Relaxed structures from a DFT study of Rh(MeCp)(chd) adsorbed on Rh(100)

They can include metastable forms and reference structures, such as a clean host or a free molecule. Learned potentials proposed many of the starting structures, and made any amorphous part.

A slab (C12H15Rh126), relaxed in rev-vdW-DF2 with the first 75 atoms held:
153
Lattice="13.4753 0 0 0 13.4753 0 0 0 27.5" pbc="T T F"
Rh 0 0 6
Rh 2.695 0 6
Rh 5.39 0 6
Rh 8.085 0 6
Rh 10.78 0 6
Rh 0 2.695 6
Rh 2.695 2.695 6
Rh 5.39 2.695 6
Rh 8.085 2.695 6
Rh 10.78 2.695 6
Rh 0 5.39 6
Rh 2.695 5.39 6
Rh 5.39 5.39 6
Rh 8.085 5.39 6
Rh 10.78 5.39 6
Rh 0 8.085 6
Rh 2.695 8.085 6
Rh 5.39 8.085 6
Rh 8.085 8.085 6
Rh 10.78 8.085 6
Rh 0 10.78 6
Rh 2.695 10.78 6
Rh 5.39 10.78 6
Rh 8.085 10.78 6
Rh 10.78 10.78 6
Rh 1.348 1.348 7.906
Rh 4.043 1.348 7.906
Rh 6.738 1.348 7.906
Rh 9.433 1.348 7.906
Rh 12.128 1.348 7.906
Rh 1.348 4.043 7.906
Rh 4.043 4.043 7.906
Rh 6.738 4.043 7.906
Rh 9.433 4.043 7.906
Rh 12.128 4.043 7.906
Rh 1.348 6.738 7.906
Rh 4.043 6.738 7.906
Rh 6.738 6.738 7.906
Rh 9.433 6.738 7.906
Rh 12.128 6.738 7.906
Rh 1.348 9.433 7.906
Rh 4.043 9.433 7.906
Rh 6.738 9.433 7.906
Rh 9.433 9.433 7.906
Rh 12.128 9.433 7.906
Rh 1.348 12.128 7.906
Rh 4.043 12.128 7.906
Rh 6.738 12.128 7.906
Rh 9.433 12.128 7.906
Rh 12.128 12.128 7.906
Rh 0 0 9.811
Rh 2.695 0 9.811
Rh 5.39 0 9.811
Rh 8.085 0 9.811
Rh 10.78 0 9.811
Rh 0 2.695 9.811
Rh 2.695 2.695 9.811
Rh 5.39 2.695 9.811
Rh 8.085 2.695 9.811
Rh 10.78 2.695 9.811
Rh 0 5.39 9.811
Rh 2.695 5.39 9.811
Rh 5.39 5.39 9.811
Rh 8.085 5.39 9.811
Rh 10.78 5.39 9.811
Rh 0 8.085 9.811
Rh 2.695 8.085 9.811
Rh 5.39 8.085 9.811
Rh 8.085 8.085 9.811
Rh 10.78 8.085 9.811
Rh 0 10.78 9.811
Rh 2.695 10.78 9.811
Rh 5.39 10.78 9.811
Rh 8.085 10.78 9.811
Rh 10.78 10.78 9.811
Rh 1.345 1.345 11.731
Rh 4.04 1.347 11.727
Rh 6.738 1.347 11.725
Rh 12.128 1.347 11.733
Rh 9.435 1.351 11.73
Rh 1.343 4.038 11.723
Rh 4.042 4.042 11.737
Rh 6.737 4.04 11.736
Rh 9.427 4.048 11.743
Rh 12.124 4.039 11.728
Rh 1.347 6.737 11.723
Rh 4.045 6.738 11.746
Rh 6.728 6.743 11.728
Rh 9.43 6.738 11.736
Rh 12.127 6.737 11.724
Rh 1.352 9.433 11.729
Rh 6.741 9.433 11.741
Rh 9.433 9.434 11.734
Rh 12.128 9.437 11.727
Rh 1.346 12.128 11.731
Rh 4.039 12.125 11.726
Rh 6.738 12.128 11.722
Rh 9.438 12.131 11.725
Rh 12.129 12.129 11.733
Rh 4.059 9.418 11.751
Rh 2.67 5.374 13.546
Rh 10.798 8.086 13.549
Rh 0 -0.001 13.559
Rh 2.697 -0.001 13.557
Rh 5.39 0.001 13.556
Rh 8.086 0 13.556
Rh 10.779 0.001 13.559
Rh -0.001 2.697 13.558
Rh 2.694 2.691 13.556
Rh 5.389 2.675 13.554
Rh 8.082 2.677 13.555
Rh 10.778 2.698 13.559
Rh 5.388 5.382 13.598
Rh 8.073 5.394 13.602
Rh 10.798 5.392 13.556
Rh 13.474 5.39 13.556
Rh 2.663 8.086 13.558
Rh 8.093 8.095 13.588
Rh 13.469 8.085 13.555
Rh 0.002 10.777 13.558
Rh 2.698 10.784 13.556
Rh 5.392 10.809 13.552
Rh 8.09 10.807 13.551
Rh 10.78 10.78 13.558
Rh 5.362 8.107 13.69
C 7.711 7.426 15.623
C 5.878 5.857 15.653
C 7.361 5.983 15.654
H 3.143 7.183 15.686
C 5.317 7.22 15.795
C 6.439 8.16 15.791
H 8.04 5.19 15.998
H 8.684 7.813 15.953
H 6.368 9.224 16.018
H 5.389 5.002 16.136
C 3.954 7.506 16.378
H 3.824 8.58 16.57
H 3.799 6.948 17.317
Rh 6.872 6.971 17.67
H 8.694 5.217 18.876
H 9.982 7.328 18.891
H 8.866 9.355 18.94
H 6.391 9.394 18.982
C 8.205 6.162 19.134
C 6.936 8.467 19.192
C 6.849 6.087 19.579
C 6.157 7.343 19.609
C 9.123 7.28 19.577
C 8.379 8.631 19.61
H 6.324 5.144 19.74
H 5.083 7.397 19.797
H 9.54 7.03 20.57
H 8.413 9.08 20.619

A slab (C12H15Rh126), relaxed in rev-vdW-DF2 with the first 75 atoms held:
153
Lattice="13.4753 0 0 0 13.4753 0 0 0 27.5" pbc="T T F"
Rh 0 0 6
Rh 2.695 0 6
Rh 5.39 0 6
Rh 8.085 0 6
Rh 10.78 0 6
Rh 0 2.695 6
Rh 2.695 2.695 6
Rh 5.39 2.695 6
Rh 8.085 2.695 6
Rh 10.78 2.695 6
Rh 0 5.39 6
Rh 2.695 5.39 6
Rh 5.39 5.39 6
Rh 8.085 5.39 6
Rh 10.78 5.39 6
Rh 0 8.085 6
Rh 2.695 8.085 6
Rh 5.39 8.085 6
Rh 8.085 8.085 6
Rh 10.78 8.085 6
Rh 0 10.78 6
Rh 2.695 10.78 6
Rh 5.39 10.78 6
Rh 8.085 10.78 6
Rh 10.78 10.78 6
Rh 1.348 1.348 7.906
Rh 4.043 1.348 7.906
Rh 6.738 1.348 7.906
Rh 9.433 1.348 7.906
Rh 12.128 1.348 7.906
Rh 1.348 4.043 7.906
Rh 4.043 4.043 7.906
Rh 6.738 4.043 7.906
Rh 9.433 4.043 7.906
Rh 12.128 4.043 7.906
Rh 1.348 6.738 7.906
Rh 4.043 6.738 7.906
Rh 6.738 6.738 7.906
Rh 9.433 6.738 7.906
Rh 12.128 6.738 7.906
Rh 1.348 9.433 7.906
Rh 4.043 9.433 7.906
Rh 6.738 9.433 7.906
Rh 9.433 9.433 7.906
Rh 12.128 9.433 7.906
Rh 1.348 12.128 7.906
Rh 4.043 12.128 7.906
Rh 6.738 12.128 7.906
Rh 9.433 12.128 7.906
Rh 12.128 12.128 7.906
Rh 0 0 9.811
Rh 2.695 0 9.811
Rh 5.39 0 9.811
Rh 8.085 0 9.811
Rh 10.78 0 9.811
Rh 0 2.695 9.811
Rh 2.695 2.695 9.811
Rh 5.39 2.695 9.811
Rh 8.085 2.695 9.811
Rh 10.78 2.695 9.811
Rh 0 5.39 9.811
Rh 2.695 5.39 9.811
Rh 5.39 5.39 9.811
Rh 8.085 5.39 9.811
Rh 10.78 5.39 9.811
Rh 0 8.085 9.811
Rh 2.695 8.085 9.811
Rh 5.39 8.085 9.811
Rh 8.085 8.085 9.811
Rh 10.78 8.085 9.811
Rh 0 10.78 9.811
Rh 2.695 10.78 9.811
Rh 5.39 10.78 9.811
Rh 8.085 10.78 9.811
Rh 10.78 10.78 9.811
Rh 1.345 1.344 11.726
Rh 4.042 1.345 11.727
Rh 6.737 1.347 11.736
Rh 9.434 1.35 11.745
Rh 1.347 4.043 11.723
Rh 4.041 4.043 11.725
Rh 6.734 4.042 11.735
Rh 9.438 4.034 11.728
Rh 12.128 4.047 11.743
Rh 1.35 6.743 11.725
Rh 4.045 6.74 11.729
Rh 6.743 6.733 11.742
Rh 9.433 6.735 11.736
Rh 12.128 6.737 11.735
Rh 1.349 9.434 11.733
Rh 4.042 9.433 11.733
Rh 6.734 9.429 11.728
Rh 9.432 9.432 11.723
Rh 12.131 9.433 11.727
Rh 1.348 12.126 11.731
Rh 4.04 12.126 11.731
Rh 6.733 12.124 11.723
Rh 9.432 12.128 11.723
Rh 12.128 12.133 11.729
Rh 12.114 1.364 11.751
Rh 10.78 8.104 13.549
Rh 8.071 13.451 13.546
Rh 0.004 0.003 13.556
Rh 2.694 0.002 13.557
Rh 5.386 0 13.556
Rh 0.028 2.697 13.553
Rh 2.695 2.695 13.556
Rh 5.37 2.694 13.554
Rh 8.078 2.691 13.596
Rh 0.027 5.394 13.552
Rh 2.695 5.391 13.556
Rh 5.37 5.387 13.554
Rh 8.084 5.379 13.598
Rh 10.79 5.4 13.593
Rh 0 8.085 13.558
Rh 2.695 8.084 13.559
Rh 5.392 8.083 13.559
Rh 8.086 8.104 13.555
Rh 2.694 10.781 13.559
Rh 5.392 10.78 13.558
Rh 8.085 10.778 13.556
Rh 10.78 10.775 13.556
Rh 13.472 10.782 13.558
Rh 10.78 13.445 13.558
Rh 10.799 2.67 13.685
C 10.069 5.045 15.628
H 9.944 0.47 15.712
C 8.563 3.163 15.653
C 8.639 4.65 15.652
C 9.945 2.644 15.787
C 10.842 3.8 15.802
H 10.424 6.034 15.945
H 11.907 3.763 16.028
H 7.819 5.305 15.976
H 7.723 2.643 16.13
C 10.272 1.296 16.383
H 11.353 1.188 16.546
H 9.746 1.145 17.341
Rh 9.6 4.199 17.669
H 7.528 5.652 18.877
H 11.556 6.605 18.948
H 9.355 7.318 18.906
H 12.065 4.184 18.985
C 8.549 5.351 19.136
C 11.051 4.54 19.194
C 10.096 3.561 19.607
C 8.731 4.003 19.574
C 10.937 5.988 19.617
C 9.47 6.462 19.587
H 7.904 3.308 19.73
H 10.353 2.516 19.793
H 11.374 6.103 20.626
H 9.146 6.818 20.582

A slab (C12H15Rh126), relaxed in rev-vdW-DF2 with the first 75 atoms held:
153
Lattice="13.4753 0 0 0 13.4753 0 0 0 27.5" pbc="T T F"
Rh 0 0 6
Rh 2.695 0 6
Rh 5.39 0 6
Rh 8.085 0 6
Rh 10.78 0 6
Rh 0 2.695 6
Rh 2.695 2.695 6
Rh 5.39 2.695 6
Rh 8.085 2.695 6
Rh 10.78 2.695 6
Rh 0 5.39 6
Rh 2.695 5.39 6
Rh 5.39 5.39 6
Rh 8.085 5.39 6
Rh 10.78 5.39 6
Rh 0 8.085 6
Rh 2.695 8.085 6
Rh 5.39 8.085 6
Rh 8.085 8.085 6
Rh 10.78 8.085 6
Rh 0 10.78 6
Rh 2.695 10.78 6
Rh 5.39 10.78 6
Rh 8.085 10.78 6
Rh 10.78 10.78 6
Rh 1.348 1.348 7.906
Rh 4.043 1.348 7.906
Rh 6.738 1.348 7.906
Rh 9.433 1.348 7.906
Rh 12.128 1.348 7.906
Rh 1.348 4.043 7.906
Rh 4.043 4.043 7.906
Rh 6.738 4.043 7.906
Rh 9.433 4.043 7.906
Rh 12.128 4.043 7.906
Rh 1.348 6.738 7.906
Rh 4.043 6.738 7.906
Rh 6.738 6.738 7.906
Rh 9.433 6.738 7.906
Rh 12.128 6.738 7.906
Rh 1.348 9.433 7.906
Rh 4.043 9.433 7.906
Rh 6.738 9.433 7.906
Rh 9.433 9.433 7.906
Rh 12.128 9.433 7.906
Rh 1.348 12.128 7.906
Rh 4.043 12.128 7.906
Rh 6.738 12.128 7.906
Rh 9.433 12.128 7.906
Rh 12.128 12.128 7.906
Rh 0 0 9.811
Rh 2.695 0 9.811
Rh 5.39 0 9.811
Rh 8.085 0 9.811
Rh 10.78 0 9.811
Rh 0 2.695 9.811
Rh 2.695 2.695 9.811
Rh 5.39 2.695 9.811
Rh 8.085 2.695 9.811
Rh 10.78 2.695 9.811
Rh 0 5.39 9.811
Rh 2.695 5.39 9.811
Rh 5.39 5.39 9.811
Rh 8.085 5.39 9.811
Rh 10.78 5.39 9.811
Rh 0 8.085 9.811
Rh 2.695 8.085 9.811
Rh 5.39 8.085 9.811
Rh 8.085 8.085 9.811
Rh 10.78 8.085 9.811
Rh 0 10.78 9.811
Rh 2.695 10.78 9.811
Rh 5.39 10.78 9.811
Rh 8.085 10.78 9.811
Rh 10.78 10.78 9.811
Rh 4.043 1.344 11.727
Rh 6.738 1.345 11.728
Rh 1.343 1.353 11.739
Rh 9.438 1.352 11.74
Rh 1.349 4.042 11.735
Rh 4.044 4.043 11.724
Rh 6.736 4.043 11.724
Rh 9.43 4.041 11.735
Rh 12.128 4.034 11.73
Rh 1.346 6.734 11.739
Rh 4.042 6.741 11.728
Rh 6.739 6.74 11.729
Rh 9.433 6.737 11.739
Rh 12.129 6.74 11.734
Rh 1.351 9.43 11.728
Rh 4.044 9.433 11.733
Rh 6.736 9.433 11.733
Rh 9.43 9.43 11.728
Rh 12.128 9.434 11.724
Rh 1.353 12.126 11.723
Rh 4.045 12.126 11.731
Rh 6.735 12.126 11.731
Rh 9.427 12.125 11.723
Rh 12.127 12.131 11.724
Rh 12.129 1.356 11.758
Rh 0.013 13.448 13.549
Rh 2.698 -0.001 13.557
Rh 5.39 0.001 13.557
Rh 8.082 -0.001 13.557
Rh 0.028 2.688 13.626
Rh 2.719 2.696 13.552
Rh 5.39 2.694 13.556
Rh 8.061 2.696 13.553
Rh 10.75 2.696 13.629
Rh 0 5.387 13.591
Rh 2.716 5.39 13.555
Rh 5.391 5.391 13.557
Rh 8.067 5.391 13.554
Rh 10.787 5.379 13.59
Rh 2.693 8.083 13.559
Rh 5.39 8.083 13.559
Rh 8.087 8.084 13.559
Rh 10.781 8.103 13.554
Rh 13.474 8.106 13.554
Rh 0 10.78 13.554
Rh 2.693 10.781 13.558
Rh 5.39 10.78 13.559
Rh 8.087 10.78 13.558
Rh 10.78 10.78 13.555
Rh 10.768 13.447 13.55
H 12.073 0.454 15.587
C 11.344 4.794 15.605
C 12.833 4.812 15.655
C 10.938 3.382 15.783
C 13.303 3.415 15.782
H 13.43 5.694 15.93
C 12.13 2.58 16.042
H 10.746 5.619 16.022
H 0.847 3.144 16.067
H 9.946 3.098 16.142
C 12.146 1.141 16.462
H 13.08 0.895 16.987
H 11.289 0.917 17.114
Rh 12.254 4.077 17.711
H 0.007 6.401 18.722
H 1.787 4.718 19.052
C 13.238 5.401 19.097
H 12.333 1.811 19.363
H 1.236 2.495 19.384
C 12.604 2.869 19.445
C 11.885 5.17 19.479
H 11.124 5.952 19.481
C 11.538 3.789 19.671
C 0.91 4.631 19.71
H 10.504 3.48 19.834
C 0.536 3.151 19.924
H 1.198 5.111 20.664
H 0.617 2.869 20.99

A slab (C12H15Rh126), relaxed in rev-vdW-DF2 with the first 75 atoms held:
153
Lattice="13.4753 0 0 0 13.4753 0 0 0 27.5" pbc="T T F"
Rh 0 0 6
Rh 2.695 0 6
Rh 5.39 0 6
Rh 8.085 0 6
Rh 10.78 0 6
Rh 0 2.695 6
Rh 2.695 2.695 6
Rh 5.39 2.695 6
Rh 8.085 2.695 6
Rh 10.78 2.695 6
Rh 0 5.39 6
Rh 2.695 5.39 6
Rh 5.39 5.39 6
Rh 8.085 5.39 6
Rh 10.78 5.39 6
Rh 0 8.085 6
Rh 2.695 8.085 6
Rh 5.39 8.085 6
Rh 8.085 8.085 6
Rh 10.78 8.085 6
Rh 0 10.78 6
Rh 2.695 10.78 6
Rh 5.39 10.78 6
Rh 8.085 10.78 6
Rh 10.78 10.78 6
Rh 1.348 1.348 7.906
Rh 4.043 1.348 7.906
Rh 6.738 1.348 7.906
Rh 9.433 1.348 7.906
Rh 12.128 1.348 7.906
Rh 1.348 4.043 7.906
Rh 4.043 4.043 7.906
Rh 6.738 4.043 7.906
Rh 9.433 4.043 7.906
Rh 12.128 4.043 7.906
Rh 1.348 6.738 7.906
Rh 4.043 6.738 7.906
Rh 6.738 6.738 7.906
Rh 9.433 6.738 7.906
Rh 12.128 6.738 7.906
Rh 1.348 9.433 7.906
Rh 4.043 9.433 7.906
Rh 6.738 9.433 7.906
Rh 9.433 9.433 7.906
Rh 12.128 9.433 7.906
Rh 1.348 12.128 7.906
Rh 4.043 12.128 7.906
Rh 6.738 12.128 7.906
Rh 9.433 12.128 7.906
Rh 12.128 12.128 7.906
Rh 0 0 9.811
Rh 2.695 0 9.811
Rh 5.39 0 9.811
Rh 8.085 0 9.811
Rh 10.78 0 9.811
Rh 0 2.695 9.811
Rh 2.695 2.695 9.811
Rh 5.39 2.695 9.811
Rh 8.085 2.695 9.811
Rh 10.78 2.695 9.811
Rh 0 5.39 9.811
Rh 2.695 5.39 9.811
Rh 5.39 5.39 9.811
Rh 8.085 5.39 9.811
Rh 10.78 5.39 9.811
Rh 0 8.085 9.811
Rh 2.695 8.085 9.811
Rh 5.39 8.085 9.811
Rh 8.085 8.085 9.811
Rh 10.78 8.085 9.811
Rh 0 10.78 9.811
Rh 2.695 10.78 9.811
Rh 5.39 10.78 9.811
Rh 8.085 10.78 9.811
Rh 10.78 10.78 9.811
Rh 1.348 1.347 11.739
Rh 6.736 1.345 11.739
Rh 12.129 1.35 11.729
Rh 4.043 1.351 11.734
Rh 9.432 1.351 11.728
Rh 1.345 4.04 11.728
Rh 4.043 4.045 11.724
Rh 6.741 4.04 11.728
Rh 9.434 4.043 11.733
Rh 12.126 4.043 11.733
Rh 1.342 6.735 11.723
Rh 4.042 6.741 11.724
Rh 6.743 6.735 11.723
Rh 9.435 6.736 11.731
Rh 12.126 6.736 11.731
Rh 1.353 9.437 11.74
Rh 6.733 9.438 11.739
Rh 9.433 9.43 11.727
Rh 12.128 9.43 11.728
Rh 1.345 12.126 11.735
Rh 4.043 12.119 11.73
Rh 6.74 12.127 11.735
Rh 9.434 12.128 11.724
Rh 12.126 12.128 11.724
Rh 4.044 9.442 11.759
Rh 5.404 8.058 13.549
Rh 8.107 0 13.555
Rh 10.781 0.001 13.557
Rh 13.457 0.001 13.554
Rh 0.001 2.694 13.559
Rh 2.696 2.713 13.554
Rh 5.389 2.716 13.554
Rh 8.084 2.693 13.559
Rh 10.78 2.693 13.559
Rh 0.002 5.39 13.558
Rh 2.695 5.389 13.555
Rh 5.39 5.39 13.554
Rh 8.084 5.391 13.558
Rh 10.78 5.39 13.559
Rh 2.683 8.058 13.551
Rh 8.088 8.084 13.557
Rh 10.78 8.087 13.557
Rh 13.472 8.084 13.557
Rh 2.664 10.782 13.63
Rh 5.419 10.774 13.626
Rh 8.109 10.781 13.552
Rh 10.78 10.779 13.556
Rh 13.451 10.781 13.553
Rh 2.703 13.464 13.589
Rh 5.39 13.471 13.589
H 3.962 8.541 15.6
C 3.27 12.887 15.603
C 4.759 12.884 15.65
C 2.845 11.482 15.792
C 5.209 11.48 15.784
H 5.37 0.282 15.923
H 2.685 0.248 16.014
C 4.025 10.666 16.055
H 1.846 11.211 16.141
H 6.224 11.196 16.076
C 4.024 9.227 16.476
H 4.947 8.976 17.017
H 3.153 9.009 17.113
Rh 4.167 12.175 17.71
H 5.413 1.025 18.704
C 5.158 0.032 19.087
H 7.181 12.814 19.069
H 4.22 9.926 19.384
H 6.607 10.595 19.392
H 3.046 0.602 19.457
C 4.502 10.981 19.456
C 3.801 13.29 19.465
C 3.443 11.914 19.671
C 6.295 12.734 19.717
H 2.406 11.614 19.835
C 5.911 11.255 19.932
H 6.572 13.216 20.672
H 5.993 10.974 20.999

A slab (C12H15Rh126), relaxed in rev-vdW-DF2 with the first 75 atoms held:
153
Lattice="13.4753 0 0 0 13.4753 0 0 0 27.5" pbc="T T F"
Rh 0 0 6
Rh 2.695 0 6
Rh 5.39 0 6
Rh 8.085 0 6
Rh 10.78 0 6
Rh 0 2.695 6
Rh 2.695 2.695 6
Rh 5.39 2.695 6
Rh 8.085 2.695 6
Rh 10.78 2.695 6
Rh 0 5.39 6
Rh 2.695 5.39 6
Rh 5.39 5.39 6
Rh 8.085 5.39 6
Rh 10.78 5.39 6
Rh 0 8.085 6
Rh 2.695 8.085 6
Rh 5.39 8.085 6
Rh 8.085 8.085 6
Rh 10.78 8.085 6
Rh 0 10.78 6
Rh 2.695 10.78 6
Rh 5.39 10.78 6
Rh 8.085 10.78 6
Rh 10.78 10.78 6
Rh 1.348 1.348 7.906
Rh 4.043 1.348 7.906
Rh 6.738 1.348 7.906
Rh 9.433 1.348 7.906
Rh 12.128 1.348 7.906
Rh 1.348 4.043 7.906
Rh 4.043 4.043 7.906
Rh 6.738 4.043 7.906
Rh 9.433 4.043 7.906
Rh 12.128 4.043 7.906
Rh 1.348 6.738 7.906
Rh 4.043 6.738 7.906
Rh 6.738 6.738 7.906
Rh 9.433 6.738 7.906
Rh 12.128 6.738 7.906
Rh 1.348 9.433 7.906
Rh 4.043 9.433 7.906
Rh 6.738 9.433 7.906
Rh 9.433 9.433 7.906
Rh 12.128 9.433 7.906
Rh 1.348 12.128 7.906
Rh 4.043 12.128 7.906
Rh 6.738 12.128 7.906
Rh 9.433 12.128 7.906
Rh 12.128 12.128 7.906
Rh 0 0 9.811
Rh 2.695 0 9.811
Rh 5.39 0 9.811
Rh 8.085 0 9.811
Rh 10.78 0 9.811
Rh 0 2.695 9.811
Rh 2.695 2.695 9.811
Rh 5.39 2.695 9.811
Rh 8.085 2.695 9.811
Rh 10.78 2.695 9.811
Rh 0 5.39 9.811
Rh 2.695 5.39 9.811
Rh 5.39 5.39 9.811
Rh 8.085 5.39 9.811
Rh 10.78 5.39 9.811
Rh 0 8.085 9.811
Rh 2.695 8.085 9.811
Rh 5.39 8.085 9.811
Rh 8.085 8.085 9.811
Rh 10.78 8.085 9.811
Rh 0 10.78 9.811
Rh 2.695 10.78 9.811
Rh 5.39 10.78 9.811
Rh 8.085 10.78 9.811
Rh 10.78 10.78 9.811
Rh 1.348 1.342 11.726
Rh 4.042 1.346 11.725
Rh 12.128 1.343 11.726
Rh 6.739 1.35 11.728
Rh 9.431 1.351 11.731
Rh 1.34 4.036 11.715
Rh 4.039 4.039 11.731
Rh 12.12 4.035 11.719
Rh 9.425 4.05 11.746
Rh 1.342 6.738 11.717
Rh 4.034 6.741 11.734
Rh 6.738 6.744 11.744
Rh 12.125 6.738 11.715
Rh 1.347 9.437 11.719
Rh 4.051 9.424 11.739
Rh 9.426 9.428 11.744
Rh 12.121 9.437 11.72
Rh 1.347 12.129 11.726
Rh 4.043 12.126 11.726
Rh 6.739 12.125 11.726
Rh 9.433 12.13 11.727
Rh 12.129 12.132 11.726
Rh 6.748 4.051 11.754
Rh 9.414 6.741 11.756
Rh 6.745 9.424 11.753
Rh 0.004 2.687 13.549
Rh 2.661 5.373 13.535
Rh 13.469 5.38 13.543
Rh 2.647 8.092 13.544
Rh 13.461 8.097 13.54
Rh 5.387 10.804 13.548
Rh 2.697 -0.001 13.555
Rh 5.391 0.001 13.555
Rh 8.086 0 13.56
Rh 10.777 -0.001 13.557
Rh 2.692 2.692 13.552
Rh 5.384 2.677 13.553
Rh 8.084 2.685 13.563
Rh 10.787 2.686 13.559
Rh 10.81 5.349 13.56
Rh 5.355 5.388 13.573
Rh 10.821 8.139 13.581
Rh 0.002 10.781 13.555
Rh 2.693 10.784 13.551
Rh 8.088 10.795 13.557
Rh 10.789 10.789 13.551
Rh -0.001 13.474 13.556
Rh 8.037 5.384 13.732
Rh 5.32 8.118 13.691
Rh 8.052 8.086 13.708
Rh 9.743 6.749 15.372
C 5.567 5.884 15.601
C 7.045 5.958 15.603
H 12.932 5.051 15.748
C 5.04 7.257 15.724
C 7.41 7.41 15.656
C 6.149 8.17 15.713
H 10.907 3.754 15.798
H 2.89 7.007 15.881
H 5.062 5.063 16.125
H 6.105 9.184 16.114
H 7.576 5.242 16.247
H 12.196 7.401 16.35
C 3.721 7.547 16.378
H 8.171 7.754 16.4
H 3.49 8.622 16.373
C 12.278 5.208 16.638
C 11.562 6.533 16.561
C 11.34 4.015 16.808
H 11.896 3.114 17.113
C 10.422 6.72 17.388
H 3.741 7.202 17.429
H 12.969 5.264 17.504
C 10.212 4.295 17.739
H 10.194 7.712 17.792
C 9.789 5.557 18.002
H 9.686 3.445 18.182
H 8.941 5.724 18.67
